First-principles data

With r2SCAN+rVV10, we obtain for neutral interstitial Al (Al_{i}) in In5Al3Sb8 [Cm, no. 8] (vs. pure elements, 48 atoms/cell) (remark: doubtful: it includes the strain energy of another functional's geometry) a formation energy E_f of 2.30 eV. Calculations on a neutral Pt-on-Hf antisite (Pt_{Hf}) in HfPtNiZn [F-43m, no. 216] (periodic cell with 32 atoms) with DFT-r2SCAN yield a mean radial displacement of the defect's first coordination shell (positive outward) of -0.049 Å and a largest host-atom relaxation distance of 0.092 Å.